| crystal | space group | case | functional | result |
|---|---|---|---|---|
| orthorhombic Ru4BeSn7 | Imma | two solute atoms far from each other | WC | density of states within about 0.4 eV of the Fermi level 0.647 states/eV per atom |
| trigonal Au3Cu5Sn8 | P3m1 | neutral Au vacancy defect (Vac_{Au}) (site 1 of 3), 48 atoms per supercell | HISS | density of states within about 0.4 eV of the Fermi level 0.288 states/eV per atom |
| Co3NiSi2 | Pmn21 | neutral Co-on-Si antisite (next to 7 Co and 3 Ni), 24-atom cell | DFT (r2SCAN) | density of states within about 0.4 eV of the Fermi level 0.499 states/eV per atom; spin polarisation near the Fermi level -30.61 %; net spin moment of the cell 14.95 μB; largest spin moment on one atom 2.172 μB |
| HfSnTe2 | P4mm | - | rev-vdW-DF2 | density of states within about 0.4 eV of the Fermi level 0.657 states/eV per atom |
| cubic MgScCu4 | F-43m | Ag on the Mg site (Ag_{Mg}), 12.5% Ag-doped | DFT (r2SCAN) | density of states within about 0.4 eV of the Fermi level 0.487 states/eV per atom |
| cubic AgCu2 | Fd-3m | - | hybrid DFT (HSE06) | density of states within about 0.4 eV of the Fermi level 0.238 states/eV per atom |
| orthorhombic Ir2Si | Pnma | - | r2SCAN+SOC | density of states within about 0.4 eV of the Fermi level 0.460 states/eV per atom |
| monoclinic ScZr4In | C2/m | - | DFT (r2SCAN) | density of states within about 0.4 eV of the Fermi level 1.054 states/eV per atom |
| rhombohedral LaIr2CoAl4 | R-3m | Fe on the Ir site (Fe_{Ir}), substitution level 1/8 | DFT (r2SCAN) | density of states within about 0.4 eV of the Fermi level 0.455 states/eV per atom |
| tetragonal Ni5GaBi | P4/mmm | - | DFT (r2SCAN) | density of states within about 0.4 eV of the Fermi level 0.674 states/eV per atom |
| AgInSe2 | R-3m | - | DFT (PBEsol) | density of states within about 0.4 eV of the Fermi level 0.350 states/eV per atom |
| MgLa2Sn9 | P4/mmm | Ga substituting for Sn (site 3 of 4), 1 in 18 | rev-vdW-DF2 | density of states within about 0.4 eV of the Fermi level 0.531 states/eV per atom |
| monoclinic La2Pt2Ge3 | P21/m | K on the La site (K_{La}) (9-fold site), substitution level 1/8 | HSE12s | density of states within about 0.4 eV of the Fermi level 0.296 states/eV per atom |
| tetragonal MgRh2Pt | P4/mmm | - | DFT-LDA | density of states within about 0.4 eV of the Fermi level 0.899 states/eV per atom |
| orthorhombic Au8Ag3In2 | Cmmm | Al on the In site (Al_{In}), substitution level 1/4 | DFT (r2SCAN) | density of states within about 0.4 eV of the Fermi level 0.311 states/eV per atom |
| tetragonal MgAg2Sn | P4/mmm | neutral C in an interstitial position (C_{i}), 32 atoms per supercell | r2SCAN+SOC | density of states within about 0.4 eV of the Fermi level 0.297 states/eV per atom |
| HfTi9Ge6 | P312 | neutral Hf-on-Ti antisite (site 1 of 4), 32-atom cell | HSEsol | density of states within about 0.4 eV of the Fermi level 0.438 states/eV per atom |
| Ni3C | R-3c | - | AM05 | density of states within about 0.4 eV of the Fermi level 0.628 states/eV per atom |
| orthorhombic Sr4PdZn3 | Pmm2 | - | rMS-RPBEl | density of states within about 0.4 eV of the Fermi level 0.682 states/eV per atom |
| monoclinic Ti10CuSb5 | C2 | neutral Sb vacancy defect (Vac_{Sb}) (next to 10 Ti), 32 atoms per supercell | mBEEF | density of states within about 0.4 eV of the Fermi level 0.941 states/eV per atom |
| hexagonal Ta3B2As | P63/mmc | - | DFT (PBEsol) | density of states within about 0.4 eV of the Fermi level 0.218 states/eV per atom |
| tetragonal CaCo2SiGe | I4mm | neutral Ca vacancy defect (Vac_{Ca}), 25 atoms per supercell | hybrid DFT (HSE06) | density of states within about 0.4 eV of the Fermi level 0.299 states/eV per atom |
| tetragonal YRu4P2 | P42/mnm | Os on the Ru site (Os_{Ru}), substitution level 1/16 | DFT-LDA | density of states within about 0.4 eV of the Fermi level 0.764 states/eV per atom |
| monoclinic V2Sn3Se10 | C2/m | - | r2SCAN+D3(BJ) | density of states within about 0.4 eV of the Fermi level 0.392 states/eV per atom; spin polarisation near the Fermi level 60.80 %; largest spin moment on one atom 1.372 μB |
| monoclinic TiMo3STe7 | Pm | neutral Mo-on-Te antisite defect (Mo_{Te}) (site 4 of 7), 24 atoms per supercell | DFT-LDA | density of states within about 0.4 eV of the Fermi level 0.567 states/eV per atom |
| Hf3Zr3GaBi2 | P-62m | - | hybrid DFT (HSE06) | density of states within about 0.4 eV of the Fermi level 0.300 states/eV per atom |
| trigonal Ti3WAl2C2 | P3m1 | Ag on the Ti site (Ag_{Ti}) (site 2 of 3), substitution level 1/12 | HSE03+SOC | density of states within about 0.4 eV of the Fermi level 0.347 states/eV per atom |
| Ge13C | I-4m2 | neutral Ge vacancy (site 5 of 7), 28-atom cell | rev-vdW-DF2 | density of states within about 0.4 eV of the Fermi level 0.206 states/eV per atom |
| anti-ThCr2Si2-type La2BiO2 | - | Rh on the Bi site (Rh_{Bi}), substitution level 1/5 | HSEsol | density of states within about 0.4 eV of the Fermi level 0.148 states/eV per atom |
| tetragonal Mg3Pt2Au | P4/mmm | neutral Mg-on-Au antisite defect (Mg_{Au}), 54 atoms per supercell | rev-vdW-DF2 | density of states within about 0.4 eV of the Fermi level 0.258 states/eV per atom |
| monoclinic TiCu7Al5 | C2 | neutral Al vacancy defect (Vac_{Al}) (next to 6 Al, 7 Cu and 1 Ti), 26 atoms per supercell | DFT (PBEsol) | density of states within about 0.4 eV of the Fermi level 0.457 states/eV per atom |
| monoclinic Ag7AuAlGeSb | Cm | - | hybrid DFT (HSE06) | density of states within about 0.4 eV of the Fermi level 0.262 states/eV per atom; energy of mixing from Ag7AuAl2Sb and Ag7AuGe2Sb in the Cm structure 1.253 meV/atom |